Relaxed structures from a DFT study of Si on B's site next to interstitial H in BN (P63/mmc); at the measured lattice

They can include metastable forms, forms that only their symmetry keeps from distorting, and reference structures, such as a clean host or a free molecule. Many lattices were held, and may come from another functional. Learned potentials proposed many of the starting structures, and made any amorphous part.

A supercell with the defect (83 B, 1 H, 84 N and 1 Si atoms), relaxed in r2SCAN:
169
Lattice="-8.764 6.5056 -6.661 -8.764 6.5056 6.661 8.764 6.5056 -6.661" pbc="T T T"
N -1.249 13.837 -11.936
Si -1.254 12.252 -11.396
H -1.272 12.245 -9.954
B -6.257 9.34 -8.325
B -3.752 9.343 -8.25
B 1.249 9.343 -8.251
B 3.754 9.34 -8.325
N -5.004 10.064 -8.278
N 2.501 10.064 -8.279
B -5.002 11.509 -8.25
N -6.255 12.231 -8.305
B -6.256 13.676 -8.308
N -5.003 14.398 -8.279
B -5.005 15.844 -8.31
N -6.257 16.567 -8.344
B -1.251 9.342 -8.188
N -2.502 10.067 -8.154
N -0.001 10.067 -8.155
N -3.75 12.231 -8.155
B -3.753 13.676 -8.19
N -2.5 14.397 -8.154
B -2.499 11.51 -8.037
B -0.003 11.51 -8.037
B -1.251 13.673 -8.036
N -1.251 12.231 -7.863
N -8.64 17.969 -5.27
B -7.447 5.736 -5.178
B 4.948 5.735 -5.191
B -8.741 7.974 -5.18
B 6.243 7.975 -5.183
B -8.718 16.547 -5.18
N -6.21 5.016 -5.101
N 3.711 5.016 -5.107
N -7.502 7.196 -5.12
N 5.004 7.196 -5.126
N -8.745 9.404 -5.101
B -10.013 10.108 -5.075
N -7.476 15.836 -5.1
N -10.013 15.865 -5.124
B -6.232 16.579 -5.07
N -3.735 5.021 -4.989
N -1.249 5.021 -4.964
N 1.237 5.021 -4.989
B -4.976 5.747 -5.031
B -2.493 5.747 -4.972
B -0.005 5.747 -4.971
B 2.478 5.747 -5.034
N -4.997 7.193 -5.01
N -2.498 7.191 -4.966
N 0 7.191 -4.966
N 2.499 7.193 -5.012
B -6.25 7.918 -5.039
B -3.748 7.916 -4.972
B -1.249 7.915 -4.954
B 1.25 7.916 -4.973
B 3.752 7.918 -5.041
N -6.25 9.365 -5.005
N 3.753 9.364 -5.005
B -7.493 10.106 -5.029
B -4.998 10.082 -4.963
B 2.5 10.082 -4.963
N -10.013 11.545 -5.016
N -7.499 11.543 -4.992
B -8.757 12.26 -5.005
B -6.244 12.252 -4.969
N -8.757 13.701 -5.017
N -6.241 13.69 -4.981
B -10.013 14.422 -5.046
B -7.491 14.403 -5.03
B -4.992 14.416 -4.971
N -4.988 15.859 -4.999
N -3.748 9.359 -4.949
N -1.249 9.358 -4.932
N 1.251 9.359 -4.95
B -2.498 10.081 -4.925
B 0.001 10.082 -4.925
N -4.997 11.525 -4.948
N -2.499 11.525 -4.905
N 0.001 11.525 -4.905
B -3.747 12.248 -4.926
B -1.249 12.248 -4.907
N -3.745 13.692 -4.935
N -1.249 13.694 -4.907
B -2.497 14.417 -4.927
B -2.504 2.834 -1.693
B 0.002 2.834 -1.693
N -3.758 3.557 -1.679
N -1.251 3.557 -1.691
N 1.255 3.557 -1.679
B -3.759 5.002 -1.671
B -1.252 5.002 -1.685
B 1.256 5.002 -1.67
N -2.505 5.725 -1.681
N 0.002 5.725 -1.68
B -2.504 7.17 -1.684
B 0.002 7.17 -1.684
N -3.757 7.893 -1.68
N -1.251 7.893 -1.69
N 1.255 7.893 -1.678
B -6.262 9.338 -1.651
B -3.757 9.339 -1.69
B -1.251 9.339 -1.698
B 1.254 9.339 -1.688
N -5.01 10.062 -1.685
N -2.504 10.061 -1.702
N 0.001 10.061 -1.7
B -15.022 11.508 -1.692
B -12.517 11.507 -1.665
B -7.514 11.507 -1.666
B -5.01 11.508 -1.694
B -2.503 11.509 -1.701
B 0 11.509 -1.7
N -13.769 12.232 -1.683
N -11.266 12.232 -1.657
N -8.765 12.232 -1.657
N -6.263 12.232 -1.685
N -3.758 12.231 -1.705
N -1.252 12.231 -1.711
B -13.769 13.678 -1.674
B -6.263 13.678 -1.675
B -3.757 13.677 -1.7
B -1.252 13.675 -1.701
N -15.021 14.401 -1.683
N -5.01 14.401 -1.684
N -2.505 14.4 -1.702
B -6.265 5.003 -1.59
N -5.012 5.725 -1.644
B -5.01 7.171 -1.649
N -6.263 7.893 -1.62
B -11.265 9.336 -1.586
B -8.765 9.336 -1.587
N -12.517 10.06 -1.644
N -10.015 10.061 -1.61
N -7.515 10.06 -1.645
B -10.016 11.507 -1.645
B -11.266 13.678 -1.639
B -8.765 13.678 -1.64
N -12.517 14.403 -1.644
N -10.015 14.403 -1.612
N -7.514 14.403 -1.644
N -7.516 5.725 -1.496
B -7.514 7.17 -1.53
N -8.766 7.891 -1.494
N -2.623 11.462 1.37
B -2.545 10.04 1.472
N -2.517 2.899 1.559
B -3.769 3.6 1.632
N -2.506 7.195 1.643
B -3.771 7.896 1.629
N -3.787 9.329 1.556
B -5.031 10.073 1.587
N -6.265 5.019 1.714
N -3.763 5.038 1.669
B -7.515 5.742 1.736
B -5.019 5.746 1.692
B -2.506 5.755 1.656
N -7.517 7.186 1.725
N -5.022 7.184 1.679
B -8.766 7.911 1.733
B -6.271 7.91 1.689
N -11.26 9.356 1.713
N -8.767 9.356 1.713
N -6.275 9.353 1.66
B -12.505 10.081 1.683
B -10.013 10.081 1.709
B -7.522 10.081 1.682
N -7.509 5.726 4.959
B -7.51 7.171 4.963
N -8.762 7.894 4.96
